DFT results

Q: What does HSE06 hybrid DFT give for CaHfO3 (Imma)?
A: The computed band gap is 5.66 eV.

Task: estimate the HSE06 hybrid DFT result for Ba5Zn2Th2O11 (I4/mmm).
Answer: computed band gap 3.31 eV

Q: What does HSE06 hybrid DFT give for AsN (Pca21)?
A: The computed band gap is 2.34 eV.

Q: What does DD-r2SCANH with spin-orbit coupling give for Cs2O2 (Immm)?
A: The computed band gap is 4.79 eV.